[r²SCAN] orthorhombic Mg3AlSc2Cd2 in Immm (remark: doubtful: the cell and its end members may not have kept one structure): enthalpy of mixing ΔH_mix from the I4/mmm end members Mg2ScCd and Al2ScCd = -28.19 meV/atom